{"compound": "Ta3Fe3Ni3Al2Ga", "space_group": "Imm2", "method": "HISS", "remark": "doubtful: it includes the strain energy of another functional's geometry", "energy of mixing from TaFeNiAl and TaFeNiGa in the F-43m structure [meV/atom]": 0.051}